Calculated properties

trigonal InScN2 [#156] by PBE → volume 15 Å³/atom
tetragonal AgAl4 [#139] by r²SCAN → volume 16 Å³/atom